Simulation summary

Crystal; Functional; Remark; Calculated Eg (Tauc) [eV]; Index of refraction at 633 nm
amorphous Hf58La28Al14 oxynitride with 10% N; r2SCAN with HSE06's shift; a learned potential made the glass; 4.50; 2.073